Simulation summary

When half-Heusler MgAuSn is calculated with Eliashberg theory (on r2SCAN's linear response, with PBEsol's spin-orbit correction), the Sommerfeld constant from r2SCAN with any spin-orbit coupling correction included is 3.13 mJ/(mol K²), the anisotropic Eliashberg T_c (r2SCAN, with any spin-orbit correction) is 0.0 K, the λ_ep (r2SCAN, with any SOC correction) is 0.32, the T_c from the isotropic Eliashberg equations using r2SCAN with any SOC correction applied is 0.0 K, the λ × mean-squared phonon energy is 85.8 meV² and the logarithmic moment ω_log of the Eliashberg spectral function at the r2SCAN level, after any spin-orbit correction is 12.3 meV.
When Ca4Au3Sb (Im-3m) is calculated with r2SCAN+rVV10, the density is 7.46 g/cm^3, the decomposition energy ΔE_d (compound minus competing phases) is 48 meV/atom, the E_coh is 3.78 eV/atom and the density of states at the Fermi level is 0.31 per eV per atom.
When Ba3Sn2 (P43212) is calculated with r2SCAN+rVV10, the ΔE_f is -0.83 eV/atom.
We ran Meep, on r2SCAN with the gap of HSE06 on NiO (Fm-3m) and found that its wire-grid polarizer extinction ratio at 365 nm is 0.3 dB and its WGP transmission T (λ = 365 nm) is 96 %.